According to r2SCAN meta-GGA, NdYBr3 [C2/m] has an optical dielectric constant calculated with r2SCAN of 7.41. At the r2SCAN meta-GGA level, Cd2SnSiAs4 [I-4] shows an optical dielectric constant calculated with r2SCAN of 12.58. At the r2SCAN meta-GGA level, PbMg(CO₃)₂ [R3̄] shows an optical dielectric constant calculated with r2SCAN of 3.30. According to r2SCAN meta-GGA, NaInW₂O₈ (sodium indium double tungstate) [P2/c] has an optical dielectric constant calculated with r2SCAN of 4.00. According to r2SCAN meta-GGA, Zn₃Ta₂O₈ [C2/c] has an optical dielectric constant calculated with r2SCAN of 4.15. According to r2SCAN meta-GGA, ZnAlSbTe [R3m] has an optical dielectric constant calculated with r2SCAN of 9.07. According to r2SCAN meta-GGA, Ga2GeO5 [Pnnm] has an optical dielectric constant calculated with r2SCAN of 3.28. At the r2SCAN meta-GGA level, Al₁₀Si₂O₁₉ [Pm] shows an optical dielectric constant calculated with r2SCAN of 2.64. At the r2SCAN meta-GGA level, Ag2W2O7 [P-1] shows an optical dielectric constant calculated with r2SCAN of 5.22. At the r2SCAN meta-GGA level, Ga₄GeSb₂Te [I4̄2m] shows an optical dielectric constant calculated with r2SCAN of 14.49. According to r2SCAN meta-GGA, MgIn2SnAs4 [I-42m] has an optical dielectric constant calculated with r2SCAN of 10.94. At the r2SCAN meta-GGA level, ordered In₁.₅Ga₀.₅O₃ [R3̄] shows an optical dielectric constant calculated with r2SCAN of 4.24. At the r2SCAN meta-GGA level, Ba₅In₄Te₄S₇ [Imm2] shows an optical dielectric constant calculated with r2SCAN of 5.89. According to r2SCAN meta-GGA, perovskite lanthanum lutetium oxide has an optical dielectric constant calculated with r2SCAN of 4.36. According to r2SCAN meta-GGA, Li₂Sn₂Se₃ [C2/c] has an optical dielectric constant calculated with r2SCAN of 8.76. At the r2SCAN meta-GGA level, ordered Ge₀.₂₅Si₀.₇₅O₂ [P3₂21] shows an optical dielectric constant calculated with r2SCAN of 2.50. According to r2SCAN meta-GGA, ordered Mg₀.₂₅Zn₀.₇₅O [Cm] has an optical dielectric constant calculated with r2SCAN of 3.81. At the r2SCAN meta-GGA level, Al₂Sn₄O₁₀(O₂) [P1̄] shows an optical dielectric constant calculated with r2SCAN of 3.30. At the r2SCAN meta-GGA level, BaCuSiTe3 [Pc] shows an optical dielectric constant calculated with r2SCAN of 7.59. According to r2SCAN meta-GGA, Cd₂GeTe₄ [I4̄] has an optical dielectric constant calculated with r2SCAN of 9.74. At the r2SCAN meta-GGA level, BaCaZr₂O₆ [Imm2] shows an optical dielectric constant calculated with r2SCAN of 4.39. At the r2SCAN meta-GGA level, BaBS3 [P1] shows an optical dielectric constant calculated with r2SCAN of 4.43. At the r2SCAN meta-GGA level, ordered AlSb₀.₁₂₅P₀.₈₇₅ [F4̄3m] shows an optical dielectric constant calculated with r2SCAN of 7.74. According to r2SCAN meta-GGA, Ag₂SiO₃ (silver metasilicate) [P2₁2₁2₁] has an optical dielectric constant calculated with r2SCAN of 4.34. According to r2SCAN meta-GGA, ullmannite-type BiIrS has an optical dielectric constant calculated with r2SCAN of 19.36. At the r2SCAN meta-GGA level, Ag₂ZnSiO₄ [Pc] shows an optical dielectric constant calculated with r2SCAN of 4.04. According to r2SCAN meta-GGA, SrMgF₄ (strontium magnesium tetrafluoride) [Cmc2₁] has an optical dielectric constant calculated with r2SCAN of 2.10. At the r2SCAN meta-GGA level, SrMg₂F₆ [P3̄1m] shows an optical dielectric constant calculated with r2SCAN of 1.96. When CuGaTe2 (I-42d) is measured, the electronic permittivity is 8 (chalcopyrite, from refractive index squared). At the r2SCAN meta-GGA level, chalcopyrite copper gallium ditelluride [I4̄2d] shows an optical dielectric constant calculated with r2SCAN of 11.69. At the r2SCAN meta-GGA level, AgHg2AlTe4 [I-42m] shows an optical dielectric constant calculated with r2SCAN of 10.65. At the r2SCAN meta-GGA level, Ba₃Bi₂NbO₉ [C2/m] shows an optical dielectric constant calculated with r2SCAN of 6.27. At the r2SCAN meta-GGA level, CdZnTeSe [R3m] shows an optical dielectric constant calculated with r2SCAN of 7.12.